First-principles data

ordered Na0.5Li0.5AgSrS2 (Cm, No. 8)
functional: GGA-PBEsol
longitudinal speed of sound in a polycrystal: 4.673 km/s
transverse speed of sound in a polycrystal: 2.624 km/s
elastic Debye temperature: 312.9 K

NiAu3 (P4/mmm), -1.5% biaxial strain in the (001) plane
functional: HSE
density of states within about 0.2 eV of the Fermi level: 0.331 states/eV per atom
mean Fermi velocity: 7.760 10⁵ m/s
energy relative to the unstrained cell: 1.658 meV/atom
mean in-plane stress, positive in tension: -0.746 GPa

TaIrPdNi (I-4m2)
functional: HSE
volume: 14.1 Å³ per atom

MgBaB2O5 (C2, No. 5), (100)-plane biaxial strain: -0.5%
functional: r2SCAN+D3(BJ)
energy relative to the unstrained cell: 0.231 meV/atom
mean in-plane stress, positive in tension: -0.578 GPa

BeO (P42/mnm, No. 136), (110)-plane biaxial strain: +4.5%
functional: r²SCAN
remark: without LO-TO splitting
highest zone-center phonon frequency: 937 cm⁻¹
lab value: unstrained BeO (bromellite, P63mc): highest zone-centre phonon = 1097 cm⁻¹ (Raman)

TiZnAgCuS4 (I-4, No. 82)
functional: r2SCAN0
calculated band gap: 2.60 eV

ordered Rb0.5K0.5ZnP (P-3m1, No. 164)
functional: PET-OMat-S (machine-learned potential)
shear modulus (Hill average): 24.24 GPa
Young's modulus (Hill average): 59.38 GPa
elastic constant C11: 106.4 GPa
elastic constant C12: 31.33 GPa
elastic constant C13: 9.44 GPa
elastic constant C33: 45.95 GPa

ordered MoAs0.5P0.5 (Pmn21, No. 31)
functional: SG4
density of states within about 0.2 eV of the Fermi level: 0.527 states/eV per atom

NiCo2RuSi8 (P4/mmm, No. 123)
functional: mBEEF
remark: doubtful: it includes the strain energy of another functional's geometry
formation energy: -0.33 eV per atom

YInSc3N5 (Imm2, No. 44)
functional: GGA-PBEsol
bulk modulus: 194 GPa

Pd7Sr (Fm-3m, No. 225)
functional: r²SCAN
formation energy: -0.18 eV per atom

InSr3O (Pm-3m, No. 221), (001)-plane biaxial strain: +2%, cell clamped out of plane
functional: SevenNet-l3i5 (machine-learned potential)
energy relative to the unstrained cell: 5.830 meV/atom
mean in-plane stress, positive in tension: 1.535 GPa

Al4NAs2P (R3m, No. 160)
functional: r²SCAN
remark: without LO-TO splitting
highest zone-center phonon frequency: 697 cm⁻¹

ordered Cd0.5Zn0.5Se0.25Te0.75 (Cm, No. 8), constrained to the Mg2Zn2SeTe3 lattice
functional: GGA-PBEsol
remark: doubtful
static dielectric constant: 11.7

BaAs2Sb (C2/m, No. 12)
functional: GGA-PBEsol
formation energy: -0.57 eV per atom

Al2In3N3As2 (R3m, No. 160)
functional: r2SCAN-L
formation energy: -0.21 eV per atom

ordered Sc0.5Ga0.5N (Pmn21, No. 31), constrained to the ScInN2 lattice
functional: HSEsol
calculated smallest direct gap: 2.916 eV

Al5Ti (Cm, No. 8)
functional: DFT-LDA
density of states within about 0.2 eV of the Fermi level: 0.526 states/eV per atom

Hf3Zn2Ga (P-3m1)
functional: PET-OMat-S (machine-learned potential)
elastic constant C44: 21.41 GPa
Poisson's ratio (Hill average): 0.412
longitudinal speed of sound in a polycrystal: 3.519 km/s
transverse speed of sound in a polycrystal: 1.363 km/s
elastic Debye temperature: 175.0 K

Al2ZnTe4 (Fd-3m, No. 227)
functional: SCAN
remark: doubtful: it includes the strain energy of another functional's geometry
energy relative to the P-42m structure: 71.03 meV/atom

Sr3Ag2Mg2P4 (P-3m1), +1% biaxial strain in the (10-10) plane
functional: r²SCAN
remark: without LO-TO splitting
highest zone-center phonon frequency: 339 cm⁻¹

B19 CdAu
functional: HSE
calculated band gap: 0.00 eV

SiH3Br (Cmc21, No. 36), under 1 GPa pressure
functional: r²SCAN
calculated smallest direct gap: 5.286 eV

SnTiS2Se2 (Pm, No. 6), under 4 GPa pressure
functional: TM
density of states within about 0.2 eV of the Fermi level: 0.229 states/eV per atom